First-principles data

Calculations on Ti3Co2Cu (P4/mmm, No. 123) with PBEsol yield a mean atomic volume of 13 A^3/atom.
Calculations on LaLu3Ag4O4 (I4mm, No. 107) with MACE-MPA-0 (machine-learned potential) yield a mean atomic volume of 19 A^3/atom.
With rVV10, we obtain for Pt2Se3S (P2/m, No. 10) a mean atomic volume of 22 A^3/atom.
With PBEsol, we obtain for Cd3ZnSe3Te (Pm, No. 6) (-1.6% equibiaxial strain in (010)) a mean atomic volume of 28 A^3/atom.